Calculated properties

PBEsol predicts that the LiTlSe2(110) surface in I-42d (film thickness 6.3 Å) has a specific surface energy of 0.4 J/m^2. HSE06 predicts that the Ga3AlBAs5(010) surface in Cm (film thickness 7.7 Å) has an E_vac − E_CBM of 4.0 eV.